First-principles data

| compound | system | functional | remark | number of s electrons gained within the atom's sphere on introducing the defect |
|---|---|---|---|---|
| low-density non-crystalline InGaZnO₄ (mass density 5.24 g/cm³) | In atom (with a share of the trapped electrons; neighbours O at 2.08, 2.15 and 2.33 Å; nearest metal Zn at 2.64 Å; 1.46 Å from the defect) at an O vacancy holding one H (charge -1; as H on metal; the missing O was bonded to 1 In, 1 Ga and 1 Zn; nearest metals In at 1.5 Å, Ga at 1.7 Å, Zn at 1.9 Å, Zn at 3.4 Å and Zn at 3.4 Å) | r²SCAN | a learned potential made the glass; metals trap two of the electrons, and in HSE06 such forms are almost never as stable as charge +1 | 0.17 |